First-principles data

formula; symmetry; system; method; electron mobility in the photodiode [cm²/(V s)]; hole mobility in the photodiode [cm²/(V s)]
FeGeSi; Cmce; wavelength: 940, thickness: 600, diameter: 5, bias: 1.2, gap: own, bands: semilocal; AMSET (on r2SCAN's bands); 14.6; 992.6